Within detailed balance with unit sticking on r2SCAN+rVV10//rev-vdW-DF2, Al(C2H5)2F adsorbate on Ni2Al3(10-11), Al-terminated (remark: the same calculation in rev-vdW-DF2 missed its lab check on binding energies) is found to have a log10(kd/s⁻¹) for desorption at 200 °C of -3.5, a log10(kd/s⁻¹) for desorption at 300 °C of 0.2 and a log10(kd/s⁻¹) for desorption at 400 °C of 2.7.
Within detailed balance with unit sticking on rev-vdW-DF2, C2H4 adsorbed on Al-terminated NiAl(100) (remark: this method missed its lab check on binding energies) is found to have a log10(kd/s⁻¹) for desorption at 200 °C of -2.3, a log10(kd/s⁻¹) for desorption at 300 °C of 0.9 and a log10(kd/s⁻¹) for desorption at 400 °C of 3.2.
AlCl3 adsorbed on Rh(100) was studied in detailed balance with unit sticking on r2SCAN+rVV10//rev-vdW-DF2 (remark: the same calculation in rev-vdW-DF2 missed its lab check on binding energies), where its log10(kd/s⁻¹) for desorption at 200 °C equals -12.9, its log10(kd/s⁻¹) for desorption at 300 °C equals -7.9 and its log10(kd/s⁻¹) for desorption at 400 °C equals -4.3.